At the DD-PBE0 on HSE06 geometries level, Co on Al's site in alpha-Al2O3 (R-3c) (charge -2, spin 1, about C3 symmetry, nucleus: Al with 6 O at 1.78 to 2.00 Å, 3.56 Å from the atom with the most spin, mean of 3 alike) shows a quadrupole coupling constant C_Q(²⁷Al) of -5.97 MHz and a site spin magnetisation (Voronoi-cell integration) of 0.001 electrons.

According to HSE06 hybrid DFT, Y on Al's site next to Zr on Al's site in wurtzite AlN (P63mc) (charge -1, spin 1, about Cs symmetry, nucleus: Al with 4 N at 1.83 to 1.90 Å, 3.2 Å from the atom with the most spin, mean of 2 alike) (remark: sensitive to the k-mesh; the sign means little, as η is near 1) has a quadrupole coupling constant C_Q(²⁷Al) of -3.14 MHz and a quadrupolar asymmetry parameter η_Q of 0.96.